First-principles data

| Crystal | Space group | Method | Shear modulus (Hill average) [GPa] | Young's modulus (Hill average) [GPa] | Elastic constant C11 [GPa] | Elastic constant C12 [GPa] | Elastic constant C13 [GPa] | Elastic constant C33 [GPa] |
|---|---|---|---|---|---|---|---|---|
| Al2AsSb | I-42d | MACE-MPA-0 (machine-learned potential) | 29.17 | 75.53 | 85.75 | 48.40 | 49.08 | 87.09 |